formula & space group & system & theory & remark & result \\
\hline
BiF₆NO₂ & Cmmm & - & BSE on r2SCAN & - & oxygen K-edge XANES linear dichroic signal 11.50 Mb; Bethe-Salpeter exciton binding energy Eb of the first O 1s absorption peak 7.2 eV \\
HfN₄Sc₃ & Cmmm & - & r2SCAN, from the Fermi surface & - & ⟨ħω_p⟩ 5.15 eV \\
Cu₂GeHgSTe₃ & Cm & - & r2SCAN+rVV10 & - & cell volume per atom 25.9 Å³ per atom \\
Ge₄Ir₃Ni & Pm & (111)-oriented surface, spin polarisation off & r²SCAN & - & surface energy per unit area 1.68 J/m2 \\
Al₂PtRu & P4/mmm & (111)-oriented surface & r²SCAN & - & WF 4.88 eV \\
MgNi3O6 & Cmmm & temperature: 300 & r²SCAN & - & phonon thermal conductivity κph in the direction where it is highest, from the Boltzmann equation with r2SCAN at 300 K 40.74 W/m-K; average LTC at 300 K excluding isotope scattering, from r2SCAN Boltzmann transport calculations 35.34 W/m-K; four-phonon contribution to the total scattering rate of heat-carrying phonons at 300 K (BTE, r2SCAN) 8.4 %; phonon MFP at 50% of cumulative κL at 300 K from the Boltzmann transport equation with r2SCAN 98.5 nm; aa component of the lattice thermal conductivity tensor at 300 K (BTE with r2SCAN force constants) 35.13 W/m-K; component of the lattice thermal conductivity tensor along b at 300 K (DFT-r2SCAN, BTE) 25.86 W/m-K \\
Al₄GeO₈ & P4̄m2 & - & r²SCAN & - & modulus of elasticity in shear 131 GPa; elastic modulus 323 GPa \\
CHfNb & Pmn2₁ & - & r²SCAN & - & net spin moment 0.00 Bohr magnetons per atom \\
AgIr₃O₈ & Immm & - & r²SCAN & - & calculated density 10.16 g cm⁻³; energy relative to competing phases 43 meV/atom; crystal binding energy relative to isolated atoms 4.62 eV/atom; density of states at the Fermi energy 0.68 per eV per atom \\
SrPtH4 & C2/c & - & r2SCAN+rVV10 & - & K0 46 GPa \\
GeI₂Y₂ & R3̄m & temperature: 900, bands: hse06, carriers: electrons, doping: 19 & AMSET without the carriers' screening of phonons (r2SCAN's bands fitted to HSE06's, with spin-orbit coupling) & - & n-type Seebeck coefficient S (10¹⁹ cm⁻³, 900 K, AMSET) -356 uV/K; AMSET power factor at 900 K and optimal electron doping 30.8 μW/(cm K²); maximum n-type power factor along the best axis at 900 K (AMSET) 46.1 μW/(cm K²); AMSET n-type PF_best/PF_worst at 900 K and the optimal doping for the best axis 184.5; maximum n-type thermoelectric figure of merit at 900 K for an assumed κL 1.43 \\
In₂Se₃Zn & P3m1 & - & r²SCAN & - & net spin moment 0.00 Bohr magnetons per atom \\
BeSnSb2 & I-42d & - & r2SCAN+rVV10 & - & formation energy from the elements -0.03 eV/atom \\
Cd₃MnO₄ & Pmn2₁ & - & r2SCAN+U & - & cell volume per atom 15.5 Å³ per atom \\
Cu8GeTeS5 & Pmn21 & (010) surface & r²SCAN & - & E_vac − E_VBM 4.99 eV \\
iron(III) fluoride & P6₃22 & (112̄2)-oriented surface & r2SCAN+U & - & surface energy per unit area 0.87 J/m2 \\
HgZnI4 & I41cd & (100) surface & r²SCAN & - & surface energy per unit area 0.09 J/m2 \\
In₂O₇Ti₂ & Fd3̄m & - & r2SCANh & - & net spin moment 0.00 Bohr magnetons per atom \\
MgN₂Zn₂ & P3̄m1 & - & derived from AMSET without the carriers' screening of phonons (r2SCAN's bands fitted to HSE06's, with spin-orbit coupling), and from the phonons' Boltzmann equation (r2SCAN) & - & peak n-type ZT at 600 K with the lattice thermal conductivity scaled from 300 K 0.090 \\
Cu₃FeO₁₂TbTi₃ & R3̄ & temperature: 300 & Boltzmann equation in the hybrid HSE06 & without scattering by spins & orientation-averaged phonon thermal conductivity at 300 K calculated with the HSE06 hybrid functional 3.64 W/m-K; lowest directional lattice thermal conductivity at 300 K from the Boltzmann transport equation with HSE06 3.43 W/m-K; ratio of largest to smallest principal lattice thermal conductivity at 300 K from the phonon Boltzmann equation at the HSE06 level 1.09 \\
LaAu2Si2 & I4/mmm & element: Au & r2SCAN, harmonic & - & lowest Γ-point optical phonon frequency (r2SCAN, negative if imaginary) 56 1/cm; frequency of the top phonon branch at Γ at the r2SCAN level, ignoring LO-TO splitting 406 1/cm; lowest phonon frequency at cell-doubling wave vectors from r2SCAN (negative values denote imaginary modes) 49 1/cm; r2SCAN most negative phonon frequency (0 if no imaginary modes) 0 1/cm; highest r2SCAN phonon frequency 406 1/cm; centre of gravity of the r²SCAN vibrational density of states 156 1/cm \\
B₃Cu₃Pt₆S₁₄Si & P222₁ & (111)-oriented surface & PBEsol & may be polar & surface energy per unit area 0.87 J/m2 \\
O₂PbPt & Imma & - & r²SCAN & - & net spin moment 0.00 Bohr magnetons per atom \\
ordered In₀.₂Al₀.₈P & I4̄ & - & r2SCAN+rVV10, quasi-harmonic to first order & - & direction-averaged linear expansion coefficient αL(300 K) computed with the r2SCAN functional 3.5 ×10⁻⁶ K⁻¹; mean linear CTE (300–1000 K, r2SCAN) 4.5 ×10⁻⁶ K⁻¹; r2SCAN Grüneisen parameter γ at 300 K 0.56; r2SCAN thermal pressure coefficient at 300 K 0.90 MPa/K \\